DFT results

| compound | method | CIELAB lightness L* | a* | CIELAB b* | C* value in CIELAB color space |
|---|---|---|---|---|---|
| hexagonal Laves phase PrOs2 | r²SCAN | 83 | 1 | 3 | 3 |